Simulation summary

1. monoclinic (P21/c) Hf0.5Zr0.5O2 with Ge on 6.25% of the cation sites, clamped to the polar phase's (001) plane at 0% biaxial strain, in its own lowest orientation, one quasi-random Hf15Zr15Ge2O64 cell: r2SCAN+rVV10 mean net Bader charge of Ge 2.51 e, mean net Bader charge of Hf 2.72 e, mean net Bader charge of Zr 2.68 e, mean net Bader charge of O -1.34 e
2. gaseous HfHCl, name: chlorohydridohafnium: PBE0-D3(BJ)//ωB97X-D3(BJ) (remark: not checked against measurements) vertical IE 7.60 eV, adiabatic ionisation energy 7.13 eV, VEA 0.79 eV, adiabatic electron affinity (AEA) 0.92 eV, anion VDE 1.15 eV
3. F in place of one Cu atom 3.7 Å below the Cu(110) surface: rev-vdW-DF2 (remark: this method missed its lab check on pure metals) E_f(F_Cu) vs. HF(g) − 0.5 H2(g) and solid Cu 1.84 eV
4. surface reaction WO(CH3)F3(ads) + H(ads) → WOF3(ads) + CH4(ads) on W(110): harmonic transition-state theory on optB88-vdW//rev-vdW-DF2 (remark: the same calculation in rev-vdW-DF2 missed its lab check on barriers) log10 of the site-normalized forward rate constant in s⁻¹ at unit coverages, 200 °C 0.7, log10 of the site-normalized forward rate constant in s⁻¹ at unit coverages, 300 °C 3.0, log10 of the site-normalized forward rate constant in s⁻¹ at unit coverages, 400 °C 4.7, log10 of the reverse rate constant in s⁻¹ at 300 °C, per site at unit coverages -2.9
5. a free-standing (01-12) film of 5 cation layers cut from α (corundum, R-3c) Al2O3, indexed on a 4.8 × 4.8 × 13.0 Å cell, bare: r2SCAN+rVV10 (remark: the same calculation in HSE06 missed its lab check; the k-mesh can miss a band edge) ionisation energy I from bulk Ev at the face with higher E_vac 9.10 eV, ionization energy from the bulk VBM at the surface with the lower vacuum level 7.23 eV
6. the gas-phase dissociative ionization e⁻ + C2F5CN → CF2CN⁺ + CF3 + 2 e⁻, parent molecule: pentafluoropropionitrile: B2GP-PLYP-D3(BJ)//ωB97X-D3(BJ) (remark: this method's mean absolute error is over its lab check's limit) thermodynamic threshold energy at 0 K 13.07 eV
7. amorphous In-Ga-Zn-O (In:Ga:Zn = 1:1:2), undefected host, quenched structure no. 3: LAK ΔSCF on r2SCAN geometries (remark: such values missed their lab check; a learned potential made the glass) change in the average core-level separation Eb(O 1s) − Eb(In 3d) compared with the In2O3 crystal 0.13 eV, change in the mean core-level separation Eb(O 1s) − Eb(Ga 2p) compared with the β-Ga2O3 crystal -0.29 eV, change in the average core-level separation Eb(O 1s) − Eb(Zn 2p) compared with the ZnO crystal -0.39 eV
8. amorphous In-Ga-Zn-O (In:Ga:Zn = 2:1:1), In atom (with a share of the trapped electrons; neighbours O at 2.09, 2.13, 2.21 and 2.22 Å; nearest metal In at 2.84 Å; 2.54 Å from the defect) at interstitial H (charge -1; as a hydroxyl; nearest metals Ga at 2.4 Å, In at 2.5 Å, In at 2.6 Å, Zn at 2.7 Å and In at 3.0 Å): r2SCAN ΔSCF (remark: not checked against measurements; a learned potential made the glass; it may ionize in a larger cell; metals trap two of the electrons, and in HSE06 such forms are almost never as stable as charge +1; without the cell's charged background, about 0.2 eV higher per unit of positive charge) In 3d core-level shift (CLS) from the mean In binding energy in the pristine film -0.12 eV
9. hydroxylated (-111) surface of monoclinic HfO2 with 2.3 terminal OH/nm² and 2.3 bridging OH/nm², band of the Hf-O stretch of OH bonded to Hf (one mode per cell) at the reacting site after the step O-H* + HfI4 → O-HfI3* + HI, simulation cell of 1.3 nm²: rev-vdW-DF2 (remark: the product may have lower forms) average length of the stretching bonds 1.991 Å
10. silicon (Si), complex of interstitial H and Au at a substitutional site (H_i–Au_Si), charge -1, spin 1/2, about C1 symmetry, nucleus: H with 1 Au at 1.62 Å, part of the defect, 2.62 Å from the atom with the most spin: HSE06 ¹H Fermi contact coupling -11.6 MHz, ¹H anisotropic hyperfine constant b (A∥ = a + 2b) -1.77 MHz, ∫(ρ↑ − ρ↓) dV over the atom's Voronoi cell 0.020 electrons, local s-channel spin population (PAW-sphere projection) -0.003 electrons
11. gaseous BH(OtBu), name: (tert-butoxo)hydridoboron: ωB97M-V//ωB97X-D3(BJ) B 2p character of the excess-electron orbital in the relaxed anion 51 %, B 2s character of the excess-electron orbital in the relaxed anion 25 %, O 2p character of the excess-electron orbital in the relaxed anion 5 %, H 1s character of the excess-electron orbital in the relaxed anion 5 %, share of the attached electron's orbital in the relaxed anion not accounted for by the isolated atoms' occupied shells 10 %, RMS orbital radius of the additional electron in the relaxed negative ion 1.9 Å
12. β-Si3N4 (0001) slab with 6.0 surface OH and 6.0 surface NH per square nanometer, etch step (*N)2(*NH)SiF + HF(g) + H2O(g) → (*N)(*NH)SiF2 + *NH + H2O(g) (HF breaking the Si-N back bond (to *N), with H2O as the proton's relay), cell area 1.50 nm²: r2SCAN+rVV10 (remark: the surface is metastable, as it has a lower form) zero-point vibrational energy correction to the barrier from the adsorbed state -0.03 eV, zero-point vibrational energy correction to the TS energy, with separated reactants as the zero of energy 0.14 eV, ZPE correction to the coadsorption energy of the two reactant molecules before reaction 0.17 eV, zero-point energy correction to the reaction energy, from separated reactants to separated products 0.11 eV
13. bare NiSi (010) substrate (Pnma axes, b < a, c), O atom (bonded to C; one of 4 alike) of intact adsorbed W(CO)6, adsorbate coverage of 0.89 per nm²: PBEsol ΔSCF on r2SCAN+rVV10 geometries (remark: its lab check passed, but had no case like this; the thin slab distorts; the surface is metastable, as it has a lower form; a bond of the surface opens) O 1s binding energy (referenced to the Fermi level, calibrated to one measured line) 532.38 eV
14. indium aluminum nitride InAl7N8 (Cm, monoclinic), Na incorporated on the In sublattice (NaIn), ordered alloy: DD-RSH-CAM (remark: this charge state isn't settled) shortest Na–N bond length, q = -2 2.14 Å, off-center displacement of Na (charge state -2) 0.01 Å
15. amorphous In-Ga-Zn-O (In:Ga:Zn = 3:2:1), Ga atom (bonded to 4 O; 3.36 Å from the defect) at an O vacancy holding one H (charge +1; as H on metal; the missing O was bonded to 2 In and 2 Ga; nearest metals In at 2.0 Å, Ga at 2.3 Å, In at 2.3 Å, Ga at 2.4 Å and In at 2.9 Å): r2SCAN (remark: such values missed their lab check; a learned potential made the glass) quadrupole interaction constant C_Q of the ⁷¹Ga nucleus 24.3 MHz, EFG tensor asymmetry 0.27
16. CH3CN* → CH2CN* + H* on Mo(110): optB88-vdW//rev-vdW-DF2 (remark: the same calculation in rev-vdW-DF2 missed its lab check) transition-state energy relative to the adsorbed reactant 1.00 eV, transition-state energy referenced to the vapor-phase reactant -2.11 eV
17. MeCHO adsorbed on bare TiN(100), coverage 0.86 per nm², intact: r2SCAN+rVV10 in VASP (remark: this method missed its lab check) binding energy to the surface (negative if bound) -1.46 eV
18. CuAu-type InGaAs2, Ir incorporated on the Ga sublattice (IrGa), total magnetization (μB): 1 for q = +1, 2 for q = 0: HSE06 + one-dimensional multiphonon theory (remark: the spin is unsure; other routes probably dominate; such values missed their lab check badly, and real capture can be far faster) σn (direct multiphonon, 300 K, q = +1) 2.7e-21 cm², σn (direct multiphonon, 150 K, q = +1) 4.5e-21 cm², σn (direct multiphonon, 450 K, q = +1) 1.8e-21 cm², electron capture coefficient Cn at room temperature by direct multiphonon capture, initial charge state +1 1.6e-13 cm³/s, apparent activation energy for thermally activated electron capture, from σn(T) near 300 K, capture at charge +1 -0.02 eV
19. AlClI2 on Al-terminated γ-TiAl(110): RPBE//rev-vdW-DF2 (remark: the same calculation in rev-vdW-DF2 missed its lab check on binding energies) harmonic-oscillator adsorption free energy at 10 Pa, 200 °C 0.07 eV, harmonic-oscillator adsorption free energy at 10 Pa, 300 °C 0.34 eV, harmonic-oscillator adsorption free energy at 10 Pa, 400 °C 0.61 eV
20. fluorine atom replacing oxygen in a free-standing SnO monolayer: r2SCAN+rVV10 stable defect charge q (EF = midgap) 1 e
21. CH3C(O)O* → CH3CO* + O* on Rh(111): rev-vdW-DF2 (remark: not checked against measurements) surface reaction energy ΔE, each adsorbate in its own cell 0.23 eV
22. neutral Rb atom interacting with a neutral Hf atom in vacuum, spin treatment: unrestricted, state: lowest found: scalar-relativistic r2SCAN expectation value of the S² operator with the atoms 0.35 Å apart 0.76, expectation value of the S² operator with the atoms 0.4 Å apart 0.76, expectation value of the S² operator with the atoms 0.45 Å apart 3.75, expectation value of the S² operator with the atoms 0.5 Å apart 3.75, expectation value of the S² operator with the atoms 0.6 Å apart 0.77, expectation value of the S² operator with the atoms 0.7 Å apart 0.76
23. monoclinic (P21/c) ZrO2 with La on 6.25% of the cation sites, Si on 3.12% of the cation sites and compensating vacancies on 1.56% of the O sites, stress-free, one quasi-random Zr29La2SiO63 cell: PBEsol average clamped static dielectric constant 21.1, ε_min^S (static, smallest principal value) 17.8, middle eigenvalue of the static dielectric tensor at fixed strain 21.5, largest principal static dielectric constant at fixed strain 24.1
24. wurtzite AlN with Ca on 8.33% of the cation sites and Zr on 8.33% of the cation sites, (0001) film at 0% biaxial strain, one quasi-random Al40Ca4Zr4N48 cell, single domain: r2SCAN+rVV10 (remark: this method missed its lab check) effective piezoelectric coefficient d33,f of a clamped film along the film normal 6.02 pm/V
25. acetylacetone (enol) adsorbed on bare α-quartz SiO2(0001), closed by siloxane bridges, non-dissociative adsorption, θ = 0.70 nm⁻²: ωB97M-V//r2SCAN+rVV10 (remark: not checked against measurements) binding energy to the surface (negative if bound) -0.56 eV
26. dissociative electron attachment to gas-phase CH2BrI yielding H⁻ and CHBrI: ωB97M-V//ωB97X-D3(BJ) (remark: not checked against measurements) thermodynamic threshold energy at 0 K 3.35 eV
27. N DB with two Si back bonds near the Si3N4/(001) Si interface, in the amorphous Si3N4, 0.4 Å away from interface 1: r2SCAN (remark: one site in one model; shallow levels aren't counted; the defect moves or rebonds away from this site) preferred charge state for a Fermi level at the Si valence-band edge 0.00 e, stable charge state at the Si CBM -1 e
28. thermal ALD of CoSi2 on Si-terminated CoSi2(111) from Co(Me-amd)2, then Si2H6, doses: 10 Pa for 2 s then 100 Pa for 10 s, with 5 s purges, Me-amd: N,N'-dimethylacetamidinate: a mean-field microkinetic model on rev-vdW-DF2 (worse than guessing on published processes) (remark: this model missed its lab check; growth from the precursor alone may be false; the precursor already loosens a ligand as it lands; the model has no sink for the precursor's carbon, so any that stays limits growth; self-limited growth, off the film's composition, with solid C favoured) net Co loading per cycle at T = 100 °C 0.23 atoms/nm², net Si loading per cycle at T = 100 °C 0.23 atoms/nm²
29. vacant N site at the (10-10)-oriented 180° domain wall in w-AlN, +2% in-plane (0001) biaxial strain, zigzag inversion domain wall IDB*, charge +1, wall coverage of one defect per 93 Å², sideways motion with the wall held flat: LDA on r2SCAN+rVV10 geometries (remark: not checked against measurements; uncorrected for its images' field, which can attract the wall) Ea for the wall step through the defect, easier direction 2.043 eV, barrier to the wall stepping through the defect in the less favourable direction 2.233 eV, overall barrier to wall passage through the defect, lower-barrier direction 2.545 eV, ΔE_barrier for the DW to pass the defect, overall, harder direction 2.561 eV
30. gas-phase reaction Zr(NiPr2)4 → Zr(NHiPr)(NiPr2)3 + propene: transition-state theory on ωB97M(2)//PBE0-D3(BJ) (remark: not checked against measurements) base-10 logarithm of the high-pressure limiting rate constant (in s⁻¹) at 200 °C -17.4, base-10 logarithm of the high-pressure limiting rate constant (in s⁻¹) at 300 °C -12.0, base-10 logarithm of the high-pressure limiting rate constant (in s⁻¹) at 400 °C -8.3
31. neutral Br atom interacting with a neutral Mo atom in vacuum, energies in the center-of-mass system, classical scattering by the repulsive branch of the lowest state identified: scalar-relativistic Hartree-Fock (remark: not checked against measurements) elastic momentum-transfer cross section Qm at 100 eV 4.88 Å², elastic momentum-transfer cross section Qm at 300 eV 3.01 Å², elastic momentum-transfer cross section Qm at 1000 eV 1.58 Å², elastic momentum-transfer cross section Qm at 3000 eV 0.830 Å²
32. gas-phase dissociation TiMeCl2 → TiMeCl + Cl: r2SCAN-D4//ωB97X-D3(BJ) (remark: not checked against measurements) bond dissociation energy D_0 4.93 eV